Computed values

When a surface Ga atom (bonded to 3 As, and to O of the adsorbate; 0.6 Å below the adsorbate-free surface's top heavy atom) beside intact adsorbed H2O2 on clean (110) surface of In₀.₅Ga₀.₅As (adsorbate coverage of 0.69 per nm²) is calculated with r2SCAN+rVV10 (remark: the alloy is an ordered stand-in; at best metastable, as a reacted form is lower), the Ga-As bond length (min) is 2.45 Å, the d_max(Ga–As) is 2.46 Å and the r(Ga_surf–O_ads) is 2.15 Å.